Simulation summary

Task: estimate the r2SCAN meta-GGA result for SnO2 (P42/mnm) doped on the Sn site at an atomic ratio P/(P+Sn) of 4.17% (1.1×10²¹ cm⁻³) (periodic array of neutral dopants, at the undoped r2SCAN lattice, site symmetry mmm) (remark: not checked against measurements).
Answer: average P nearest-neighbor distance 1.784 angstrom, smallest first-neighbour distance around phosphorus 1.771 angstrom, max. P NN distance 1.811 angstrom, P off-center displacement 0.00 angstrom and average first-nearest-neighbor (1NN) distance at the host site prior to substitution 2.064 angstrom